otherwise H-terminated Si(110), band of the rock of SiH3 bonded to Si (2 modes per cell) at the reacting site after the step Si2H6(g) → Si2H5* + H* (at two bonded surface atoms (bare Ge and bare Ge)), cell covering 1.3 square nanometres by rev-vdW-DF2 (remark: the product may have lower forms) -> intensity-weighted centroid of the harmonic frequencies 489 cm⁻¹
α-Al2O3 (R-3c), C on Al's site next to Mg on Al's site, charge 0, C1 symmetry, local vibrational mode: the highest of 3, mainly a stretch of O-C by r2SCAN meta-GGA (remark: its lab check passed, but had no case like this) -> mode frequency (harmonic) 1475 cm⁻¹, vibrational frequency in the harmonic approximation with the defect's C labelled as ¹³C rather than ¹²C 1432 cm⁻¹, ¹⁸O-labelled mode wavenumber in the harmonic approximation (label replacing one ¹⁶O at 1.27 Å from the C of the defect) 1460 cm⁻¹
amorphous SiO2 surface model (OH coverage = 4.1 nm⁻²), band of the twist of CH2 bonded to two C (one mode per cell) at the reacting site after the step O-H* + Si(nPr)Cl3 → O-Si(nPr)Cl2* + HCl, cell covering 1.5 square nanometres by r2SCAN+rVV10 (remark: such values missed their lab check in r2SCAN+rVV10; one small patch, and a learned potential made the glass; the product may have lower forms) -> harmonic normal-mode frequency 1328 cm⁻¹, harmonic frequency with H replaced by D 973 cm⁻¹
beta-Si3N4 (P6_3/m), B-Hf pair (B_Si–Hf_Si), charge -1, C1 but nearly Cs symmetry, local vibrational mode: the 3rd highest of 3, in a phonon gap by HSE06 at r2SCAN's lattice (remark: its lab check passed, but had no case like this; may lie within the host's longitudinal optical band) -> mode frequency (harmonic) 776 cm⁻¹
OH-covered monoclinic HfO2(-111) (2.3 terminal OH nm⁻², 2.3 bridging OH nm⁻²), band of the bend of OH bonded to two Hf (mixed with the bend of CH bonded to two C; the higher in wavenumber of 2 such; one mode per cell) at the reacting site after the step OH* + aniline → NHPh* + H2O, cell covering 1.3 square nanometres by GGA-PBEsol (remark: such values missed their lab check in r2SCAN+rVV10; the product may have lower forms) -> harmonic normal-mode frequency 924 cm⁻¹
4H-SiC, B-C pair (B_Si–C_i), 4H polytype, charge +1, Cs symmetry, local vibrational mode: the 5th highest of 5, mostly of atoms other than the defect's C and B, in a phonon gap by r2SCAN meta-GGA (remark: its lab check passed, but had no case like this) -> mode frequency (harmonic) 679 cm⁻¹